Computed values

1. Si1 Ti1 (Pnma, No. 62), Nb diffusing by the vacancy mechanism, replacing titanium, paired with a titanium vacancy, with b < c < a: PBEsol on r²SCAN geometries (remark: not checked against measurements) solute–vacancy binding energy (positive = attractive) 0.11 eV
2. reaction Ir(cod)(Cp)* + O* → Ir(cyclo[CCHCHCHCH])(cod)* + OH* on Ir(111), cod: 1,5-cyclooctadiene: harmonic transition-state theory on RPBE//rev-vdW-DF2 (remark: an adsorbate's ring lies on the surface, and has nearly left its metal; a lower path, on which other bonds change too, may exist; only an estimate, as no saddle converged) log₁₀(k_−1/s⁻¹), reverse step, per site with θ = 1 for each reacting adsorbate, T = 300 °C -5.0